{"compound": "amorphous TiO2 with 4.1 OH per nm²", "system": "reaction O-[C5H13O2Si]* + MoCl5 → O-MoCl4* + [C5H13O2Si]Cl at a full inhibitor layer of trimethoxy(propyl)silane (bound by Si(nPr)(OMe)3 + H* → SiC5H13O2* + CH4O; 2.0 per nm²), 1.46 nm² cell, gas at 10 Pa", "method": "transition-state theory on HSE06-D3(BJ)//r2SCAN+rVV10", "remark": "not checked against measurements; an unconfirmed saddle; one patch of a glass that a learned potential made; with estimated vibrations", "log10 of the rate constant from the adsorbed state in s⁻¹ at 400 °C": -1.0}
{"compound": "Si(111):H with one H per top Si", "system": "etch step (*Si)SiH(OH)2 → *SiH + Si(OH)2(g) (Si(OH)2 leaving), 1.15 nm² cell", "method": "ωB97M-V//r2SCAN+rVV10 with a CCSD(T) cluster correction", "remark": "r2SCAN+rVV10 missed its lab check on barriers", "activation barrier [eV]": 2.32, "backward barrier from the adsorbed product state [eV]": 0.89}
{"compound": "decomposition of HfHN* to HfN* and H* on the Hf/N-terminated (100) surface of HfN", "method": "rev-vdW-DF2", "remark": "this method puts whole depositions too far uphill; the program warned about an electronic state", "energy of reaction with all species adsorbed separately [eV]": 0.46}
{"compound": "interstitial H near the interface of GeO2 on Ge(001)", "system": "2.4 Å into the amorphous GeO2 from interface 1, bonded to 1 O at charge +1, bonded to 1 O at charge -1", "method": "HISS", "remark": "one site in one model; the H stays a proton, with its electrons on the stack's own atoms; its depth differs with its charge; the same calculation in HSE06 missed its lab check", "defect effective U parameter centered on charge state 0 [eV]": 0.25}
{"compound": "net ALD reaction MoCl₅(g) + 5/3 NH₃(g) → Mo(s) + 5 HCl(g) + 5/6 N₂(g)", "method": "ωB97M-V with measured sublimation enthalpies", "remark": "this method missed its lab check", "Δ_rH(298 K) [eV]": -0.15}
{"compound": "bare GaAs(110) surface", "system": "reaction Al (adatom) + Ga (top layer) → Al (top layer) + Ga (adatom) (an adatom's exchange into the top layer), 1.35 nm² cell", "method": "transition-state theory on RPBE//r2SCAN+rVV10", "remark": "not checked against measurements", "log10 of the rate constant in s⁻¹ at 400 °C": 7.0, "log10 of the rate constant in s⁻¹ at 550 °C": 8.1, "log10 of the rate constant in s⁻¹ at 700 °C": 8.8}
{"compound": "(101) face of alpha-cristobalite SiO₂ with 2.4 O-bound trimethylsilyl groups and 2.4 OH groups per square nanometre", "system": "C atom (in a molecule with no bond to the surface; bonded to H and 2 C; one of 3 alike) of intact adsorbed pyridine, coverage 0.61 per nm²", "method": "r2SCAN ΔSCF on r2SCAN+rVV10 geometries", "remark": "not checked against measurements; one of several forms of this termination", "core-level C 1s binding-energy shift (relative to C bonded to H and 2 C in gaseous pyridine, 1.39 and 1.39 Å from its heavy neighbours) [eV]": -0.23, "initial-state part of the C 1s shift (relative to C bonded to H and 2 C in gaseous pyridine, 1.39 and 1.39 Å from its heavy neighbours) [eV]": 0.62, "final-state (screening) part of the C 1s shift (relative to C bonded to H and 2 C in gaseous pyridine, 1.39 and 1.39 Å from its heavy neighbours) [eV]": -0.85}
{"compound": "adlayer of acac on Cu(111)", "system": "0.9 nm² cell, acac: acetylacetonate", "method": "optB88-vdW//rev-vdW-DF2", "remark": "not checked against measurements", "Ē_f per adsorbate (θ = 1.1 nm⁻², zero of energy: CH₄(g), H₂O(g), H₂(g)) [eV]": 4.75, "Ē_f per adsorbate (θ = 2.2 nm⁻², zero of energy: CH₄(g), H₂O(g), H₂(g)) [eV]": 4.64, "Ē_f per adsorbate (θ = 3.3 nm⁻², zero of energy: CH₄(g), H₂O(g), H₂(g)) [eV]": 4.69, "Ē_f per adsorbate (θ = 4.4 nm⁻², zero of energy: CH₄(g), H₂O(g), H₂(g)) [eV]": 4.94, "Ē_f per adsorbate (θ = 5.5 nm⁻², zero of energy: CH₄(g), H₂O(g), H₂(g)) [eV]": 5.48}
{"compound": "non-crystalline SiCN hydrogenated to 39 at.% H (cell formula Si₃₆N₂₂C₂₈H₅₄)", "system": "one HCl molecule, at one cell's lowest site, centred 2.27 Å from the nearest atom of the undisturbed glass, closest contact H to C 2.06 Å", "method": "r2SCAN on r2SCAN+rVV10 geometries", "remark": "not checked against measurements; the glass is a bond-switching model; for the intact gas, which may also react with the glass", "solution energy E_sol (gas-phase reference, negative = bound) [eV]": -0.12}
{"compound": "one added water molecule (whole or as two hydroxyls) in amorphous In-Ga oxide (In:Ga = 1:1)", "system": "at a site beside a void where it rests at charge 0 as two hydroxyls, with O bonded to In at 2.16 Å, In at 2.16 Å, Ga at 2.17 Å, and O bonded to Ga at 2.09 Å, In at 2.18 Å", "method": "r2SCAN", "remark": "a learned potential made the glass; not checked against measurements, and a related check on crystals missed; one site in one model", "energy of the dissociated state (two OH groups) relative to the molecular state [eV]": -0.08}
{"compound": "amorphous InGaZnO4", "system": "Zn atom (bonded to 4 O; 2.58 Å from the defect) at interstitial H (charge +1; as a hydroxyl; nearest metals Ga at 2.3 Å, Ga at 2.4 Å, Zn at 2.6 Å, Zn at 2.6 Å and Ga at 2.9 Å)", "method": "LAK on r2SCAN geometries", "remark": "such values missed their lab check; a learned potential made the glass; the sign means little, as η is near 1", "⁶⁷Zn quadrupole coupling constant (C_Q) [MHz]": 19.3}
{"compound": "α-silicon nitride", "system": "rhenium atom occupying a silicon lattice site (Re_{Si}), on the 6c site with 4 N neighbours at a mean 1.74 Å", "method": "HSE06", "remark": "spin-orbit coupling matters here, and is left out; less sure for a partly filled d or f shell; the carriers may be the host's own; a charge may not be stable; the host's gap may be too narrow", "trap level E_t − E_v (3-/4-) [eV]": 5.75, "trap depth E_c − E_t (3-/4-) [eV]": 0.38}